DFT results

According to r²SCAN, orthorhombic OOsZr3 (#63) has a shear modulus μ of 81 GPa and an elastic modulus of 210 GPa.
According to r²SCAN, tetragonal AlAsHf4 (#97) has a shear modulus μ of 89 GPa and an elastic modulus of 219 GPa.
At the r²SCAN level, monoclinic Ge4Ni7Y3 (#12) shows a shear modulus μ of 56 GPa and an elastic modulus of 148 GPa.
At the r²SCAN level, trigonal BMg2 (#164) shows a shear modulus μ of 44 GPa and an elastic modulus of 109 GPa.